compound	functional	remark	ΔE for moving the solute from its most stable bulk Cu site to the segregation site (negative = downhill) [eV]
S diffusion along the Σ5 (210)[001] symmetric tilt grain boundary in fcc Cu	RPBE	the same calculation in r2SCAN missed its lab check	-0.97